Computed values

At the r²SCAN level, near-interfacial V_O defect with one H atom added, a-ZrO2 on a-Al2O3 (0.1 Å from interface 1 on the amorphous Al2O3 side) (remark: one site in one model; the passivant doesn't stay bonded at the defect; the defect moves or rebonds away from this site; includes a wider rearrangement of the stack; the same calculation in HSE06 missed its lab check) shows a (+3/+1) charge transition level above the a-ZrO2 VBM of 2.92 eV.